Computed values

## InGaZnO4 (amorphous, low density, 5.53 g/cm³), Zn atom (bonded to 4 O; 2.96 Å from the defect) at interstitial H (charge +1; as a hydroxyl; nearest metals Zn at 2.5 Å, Ga at 2.7 Å, In at 2.8 Å, Zn at 2.9 Å and Zn at 3.0 Å)
LAK on r2SCAN geometries results
remark: such values missed their lab check; a learned potential made the glass
quadrupole coupling C_Q of ⁶⁷Zn: -24.5 MHz